transition-state theory on HSE06-D3(BJ)//r2SCAN+rVV10 predicts that the reaction GaCl3(g) + H* → GaCl2* + HCl(g) (exchange with a surface group; the two bonds swap partners) at a surface Si atom on H-covered Si(111) (in-plane supercell area 1.15 nm²) (remark: not checked against measurements) has a log10 of the rate of crossing the barrier in s⁻¹ (from the gas at 1 Torr, per free site, 400 °C) of -2.5, a log10 of the rate of crossing the barrier in s⁻¹ (from the gas at 1 Torr, per free site, 600 °C) of -1.3, a log10 of the rate of crossing the barrier in s⁻¹ (from the gas at 1 Torr, per free site, 800 °C) of -0.5, a log10 of the rate of crossing the barrier in s⁻¹ (from the gas at 1 Torr, per free site, 1000 °C) of 0.0, a log10 of the rate constant of crossing the barrier in s⁻¹ (from the adsorbed state, 400 °C) of 3.3 and a log10 of the rate constant of crossing the barrier in s⁻¹ (from the adsorbed state, 600 °C) of 5.5.

transition-state theory on rev-vdW-DF2//r2SCAN+rVV10 gives the reaction O-H* + PO(OMe)3 → O-PO(OMe)2* + MeOH (first ligand exchange) on low-cristobalite SiO2(101) with 4.9 single silanol groups per square nanometre (in-plane supercell area 1.63 nm²) (remark: r2SCAN+rVV10 missed its lab check on barriers) a log10 of the rate of crossing the barrier in s⁻¹ (from the gas at 1 Torr, per free site, 200 °C) of -10.0, a log10 of the rate of crossing the barrier in s⁻¹ (from the gas at 1 Torr, per free site, 300 °C) of -8.5, a log10 of the rate of crossing the barrier in s⁻¹ (from the gas at 1 Torr, per free site, 400 °C) of -7.5, a log10 of the rate constant of crossing the barrier in s⁻¹ (from the adsorbed state, 100 °C) of -12.3, a log10 of the rate constant of crossing the barrier in s⁻¹ (from the adsorbed state, 200 °C) of -7.3 and a log10 of the rate constant of crossing the barrier in s⁻¹ (from the adsorbed state, 300 °C) of -4.0.

transition-state theory on HSE06-D3(BJ)//r2SCAN+rVV10 predicts that the etch step (*Ge)(*Si)SiF2 + HF(g) → (*Si)SiF3 + *GeH (HF breaking the Si-Ge back bond; once the site has reacted with 1 HF) on Si0.5Ge0.5(100)-(2×1) slab with every dimer atom bonded to a single H (Si site starting with two Si–F bonds (1.60, 1.60 Å), one Si–Si bond (2.35 Å) and one Si–Ge bond (2.38 Å), 1.22 nm² periodic cell) (remark: r2SCAN+rVV10 missed its lab check on barriers; one random arrangement of the alloy) has a log10 of the rate of crossing the barrier in s⁻¹ (from the gas at 1 Torr, per free site, 25 °C) of -18.9, a log10 of the rate of crossing the barrier in s⁻¹ (from the gas at 1 Torr, per free site, 250 °C) of -9.6, a log10 of the rate of crossing the barrier in s⁻¹ (from the gas at 1 Torr, per free site, 600 °C) of -4.4 and a log10 of the rate constant of crossing the barrier in s⁻¹ (from the adsorbed state, 25 °C) of -11.7.